DFT results

| Crystal | Functional | Remark | Result |
|---|---|---|---|
| amorphous Ge28Sb27Te39Se6 | r²SCAN+rVV10 | a learned potential made the glass; this method failed its lab check; its conductivities tend to be low | Allen-Feldman thermal conductivity (100 K) 0.155 W/(m K); Allen-Feldman thermal conductivity (150 K) 0.161 W/(m K); Allen-Feldman thermal conductivity (200 K) 0.163 W/(m K); Allen-Feldman thermal conductivity (250 K) 0.164 W/(m K); Allen-Feldman thermal conductivity (400 K) 0.166 W/(m K); Allen-Feldman thermal conductivity (500 K) 0.166 W/(m K) |
| amorphous Si0.88La0.06Ta0.06OxNy (N/(N+O) = 0.22) | DFT (r2SCAN) | a learned potential made the glass | formation energy -2.462 eV/atom |
| amorphous Sb28Se35Si27Te10 | r²SCAN+rVV10 | a learned potential made the glass; this method failed its lab check; its conductivities tend to be low | Allen-Feldman thermal conductivity (600 K) 0.140 W/(m K) |
| amorphous Si36N35C29 at 2.756 g/cm³ | r²SCAN+rVV10 | a learned potential made the glass | harmonic heat capacity (500 K) 1.02 J/(g K); harmonic heat capacity (600 K) 1.10 J/(g K) |
| amorphous Bi0.65Ta0.22W0.13O1.915 | r²SCAN+rVV10 | a learned potential made the glass | harmonic heat capacity (100 K) 0.132 J/(g K); harmonic heat capacity (150 K) 0.176 J/(g K); harmonic heat capacity (200 K) 0.209 J/(g K); harmonic heat capacity (250 K) 0.233 J/(g K); harmonic heat capacity (300 K) 0.251 J/(g K); harmonic heat capacity (400 K) 0.274 J/(g K) |
| amorphous Sn0.62In0.21Al0.17O1.81 | r²SCAN+rVV10 | a learned potential made the glass | density 6.271 g/cm³; Young's modulus 131.942 GPa; mean coordination of the cations 5.694; mean bond length 2.056 Å; formation energy -1.979 eV/atom |
| amorphous B69P23Sr8 oxide | r²SCAN+rVV10 | a learned potential made the glass | density 2.458 g/cm³; Young's modulus 41.966 GPa; mean coordination of the cations 3.703; mean bond length 1.602 Å; formation energy -2.549 eV/atom |
| Al9Co22Si8Ta61 glass | DFT (r2SCAN) | a learned potential made the glass; some cells are partly ordered | harmonic heat capacity (500 K) 0.190 J/(g K); harmonic heat capacity (600 K) 0.191 J/(g K) |